Tris(acetylacetonato)rhodium adsorbed on clean TiN(100) (lateral cell area 1.78 nm², under 10 Pa of gas) was studied in transition-state theory on optB88-vdW//r²SCAN+rVV10 (remark: not checked against measurements; crowded by its periodic images; the adsorbed molecule has a nearly broken bond), where its log10(θ) at adsorption-desorption equilibrium for the intact molecule, 250 °C, reactions ignored equals 0.0.
Tricarbonyl(trimethylenemethane)ruthenium adsorbed on a full inhibitor layer of diethyl disulfide (bound by Et2S2 → 2 C2H5S*; 2.5 per nm²), less one molecule per cell, on clean Ru(0001) (1.57 nm² of surface per supercell) was studied in transition-state theory on r²SCAN+rVV10 (remark: not checked against measurements; with estimated vibrations), where its activation energy for molecular desorption from the Arrhenius equation at 250 °C equals 1.58 eV, its log10 A (s⁻¹), molecular desorption, 250 °C equals 18.2, its log10 of the rate constant for non-dissociative desorption in s⁻¹ at 150 °C equals -0.6, its log10 of the rate constant for non-dissociative desorption in s⁻¹ at 250 °C equals 3.0 and its log10 of the rate constant for non-dissociative desorption in s⁻¹ at 350 °C equals 5.4.